Calculated properties

| crystal | space group | case | theory | work function [eV] | experiment |
|---|---|---|---|---|---|
| RhEuSi3 (101) | #107 | top layer Si, then Si and Rh | DFT-r2SCAN | 4.87 | - |
| Au4CeSi2 (001) | #65 | top layer CeAu2, then Au2Si2 | DFT-r2SCAN | 3.78 | - |
| Al4Cu3Co (100) | #123 | top layer 4 Al, then CoCu3 | DFT-r2SCAN | 4.29 | - |
| Sc2Mg2Ag2AuZn | P-4m2 | (100) surface, ending in ScMgAgAu over ScMgAgZn | DFT-r2SCAN | 3.77 | - |
| Tl13Na3K8 (10-11) | #166 | top layer half a layer of Na, then 2 K | DFT-r2SCAN | 2.02 | - |
| Ni2La3As2N3 (101) | #139 | top layer As, then Ni | DFT-r2SCAN | 3.11 | - |
| Ti4GeSi7 (011) | #24 | top layer TiSi2, then TiSi2 and TiGeSi | DFT-r2SCAN | 4.07 | - |
| TiO | P-62m | (11-20) surface, ending in 2 O over O | DFT-r2SCAN | 4.53 | TiO (phase not stated): work function = 4.7 eV (photoemission spectroscopy) |
| Sr3BiO6 | R-3 | (11-23) surface, ending in O over Bi | DFT-r2SCAN | 5.61 | - |
| HoMn2Ge2 | I4/mmm | (001) surface, ending in Ho over Ge and 2 Mn | DFT-r2SCAN | 2.67 | - |
| HfTi3N | Pmn21 | (001) surface, ending in half a plane of N over HfTi3 | DFT-r2SCAN | 4.48 | - |
| CuZrSiAs (102) | #129 | top layer CuSi, then Zr | DFT-r2SCAN | 4.18 | - |